DFT results

Calculations on a surface Ti atom (bonded to 5 N, and to O of the adsorbate; 0.1 Å below the adsorbate-free surface's top heavy atom; one of 4 alike) beside the adsorbed product of the step W(CO)6 → W(CO)5* + CO* on bare TiN(100) (coverage 0.86 per nm²) with RPBE ΔSCF on r2SCAN+rVV10 geometries (remark: its lab check passed, but had no case like this; the program warned about the relaxation's electronic state; its calibration, in a metal, may not carry over; the product may have lower forms) yield a Ti 2p3/2 BE (vs. EF, one-point calibration to experiment) of 454.95 eV.